{"formula": "Al3Cu2Na", "sg": "#191", "xc": "r2SCAN", "magnetic moment [μB per atom]": 0.00}
{"formula": "Al6CoGa2 (0001) surface", "sg": "#189", "case": "spin polarization neglected", "xc": "r2SCAN", "surface energy γ [J/m2]": 0.92}
{"formula": "BaFSbZn", "sg": "#129", "xc": "r2SCAN+rVV10", "heat of formation [eV per atom]": -2.03}
{"formula": "N3SnY4", "sg": "#194", "xc": "r2SCAN+rVV10", "magnetic moment [μB per atom]": 0.00}
{"formula": "HfAu4", "sg": "Pnma", "xc": "r2SCAN", "heat of formation [eV per atom]": -0.43}
{"formula": "Ba2CaPt3O6", "sg": "Fmmm", "xc": "r2SCAN", "heat of formation [eV per atom]": -1.85}
{"formula": "AuBa6Ir", "sg": "#12", "xc": "r2SCAN", "magnetic moment [μB per atom]": 0.00}
{"formula": "CdTe3Zn2", "sg": "#44", "xc": "r2SCAN", "bulk modulus B [GPa]": 46}
{"formula": "CdLa2Pd3 (010) surface", "sg": "#26", "xc": "r2SCAN", "surface energy γ [J/m2]": 1.00}
{"formula": "C2GaNb4 (130) surface", "sg": "#63", "xc": "the study of adsorption in HSE06+D4 (starting from r2SCAN's structures)", "energy change on hydrogen adsorption using the HSE06 hybrid functional with Grimme's D4 dispersion [eV]": -1.53, "energy change on chlorine adsorption using the HSE06 hybrid functional with Grimme's D4 dispersion [eV]": -2.92, "difference in adsorption energies ΔE_ads(H) − ΔE_ads(Cl) from D4-corrected HSE06 [eV]": 1.39}
{"formula": "Ge4ScZr (001) surface", "sg": "#38", "xc": "r2SCAN", "surface energy γ [J/m2]": 1.44}
{"formula": "V2IrC", "sg": "P63/mmc", "case": "(10-11) surface", "xc": "r2SCAN", "surface energy γ [J/m2]": 2.75}
{"formula": "Gd3In2Mg3Pb (21-31) surface", "sg": "#189", "xc": "r2SCAN+rVV10", "surface energy γ [J/m2]": 1.12}
{"formula": "Pr5CoSb2", "sg": "Pnma", "xc": "r2SCAN+rVV10", "remark": "4f moments left out", "largest atomic magnetic moment [μ_B]": 1.30, "Js [T]": 0.00, "absolute spin polarisation at the Fermi level [%]": 0.00, "energy of the lowest non-ferromagnetic order relative to the ferromagnetic state [meV per magnetic atom]": -25}
{"formula": "InAl3Sb4", "sg": "P-43m", "xc": "G0W0@r2SCAN (with r2SCAN's spin-orbit coupling added)", "calculated lowest direct energy gap at the G0W0 level including spin–orbit interaction [eV]": 1.48, "calculated difference between the direct and fundamental band gaps (G0W0+SOC) [eV]": 0.02}
{"formula": "Sr5O4", "sg": "I4/m", "xc": "r2SCAN", "bulk modulus B [GPa]": 68}
{"formula": "Ge3NY5", "sg": "#193", "xc": "r2SCAN+rVV10", "heat of formation [eV per atom]": -1.24}
{"formula": "Ag2AlGaO4 (10-10) surface", "sg": "#164", "xc": "r2SCAN+rVV10", "E_vac − E_CBM (semilocal DFT) [eV]": 4.37, "semilocal IP [eV]": 5.86}
{"formula": "Co2Ga3Ti3", "sg": "#115", "xc": "r2SCAN", "cell volume per atom [Å³ per atom]": 14.1}
{"formula": "chalcopyrite As2MgSn", "xc": "vdW-DF3-opt2", "volumetric mass density [g/cm3]": 4.35, "ΔE vs. competing phases [meV per atom]": 6}
{"formula": "Co3Sn2 (10-11) surface", "sg": "#166", "xc": "r2SCAN", "E_vac − EF [eV]": 4.45}
{"formula": "zinc-blende SnTe", "xc": "HSEsol", "magnetic moment [μB per atom]": 0.00}
{"formula": "InSbSe", "sg": "#62", "xc": "r2SCAN+rVV10", "G-modulus [GPa]": 14, "Young's modulus E [GPa]": 35}
{"formula": "Hg2InBi5", "sg": "Cm", "xc": "r2SCAN+rVV10", "bulk modulus B [GPa]": 38}
{"formula": "scheelite-type MoO4Pb (001) surface", "xc": "r2SCAN", "remark": "on (001), next to Mo and O", "adsorption energy ΔE_ads of H2 dissociated into neighboring fragments, calculated with r2SCAN [eV]": 0.83}
{"formula": "O47Pt8SSr8Te8", "sg": "#1", "xc": "r2SCANh", "cell volume per atom [Å³ per atom]": 14.3}
{"formula": "Tl3VSe4", "sg": "I-43m", "xc": "r2SCAN", "hole polaron level depth (ε_pol − E_VBM) [eV]": 0.46, "EST (hole) [eV]": 0.02}
{"formula": "HgIn6Te4", "sg": "#2", "case": "neutral vacant Hg site, Hg-rich growth conditions", "xc": "r2SCAN+rVV10", "defect formation energy [eV]": 0.22}
{"formula": "B4Ca", "sg": "#127", "xc": "r2SCAN", "remark": "−1.88 eV and −2.02 eV on other faces", "DFT-r2SCAN adsorption energy of atomic chlorine [eV]": -2.45}
{"formula": "Ta3Sn", "sg": "Pm-3n", "case": "(111) surface", "xc": "r2SCAN", "surface energy γ [J/m2]": 2.13}
{"formula": "Fe6Ga", "sg": "#166", "xc": "r2SCAN", "G-modulus [GPa]": 71, "Young's modulus E [GPa]": 186}
{"formula": "HfO3Sr", "sg": "#62", "xc": "an estimate of Ce³⁺'s light (r2SCAN+U ΔSCF and a learned potential's force constants)", "estimated Stokes shift of the Ce³⁺ emission [eV]": 1.06, "predicted full width at half maximum of each of the two Ce³⁺ emission sub-bands at room temperature [meV]": 401}